Compound & Symmetry & Theory & Remark & Formation energy from the elements [eV/atom] \\
\hline
VRuFe$_{2}$ & P4/mmm & LDA & doubtful & -0.11 \\